DFT results

Q: What does r2SCAN+rVV10 give for an O vacancy with 2 La in place of 2 Hf beside it near the interface of amorphous HfO2 on monolayer WS2 (1.1 Å from interface 1 on the amorphous HfO2 side) (remark: one site in one model; one charge is only metastable; a nearby site is lower; a lower state of another sort isn't counted; involves a charge at which the stack's own anions bond to each other; the same calculation in HSE06 missed its lab check)?
A: The (+2/0) charge transition level above the VBM of monolayer WS2 is -0.26 eV.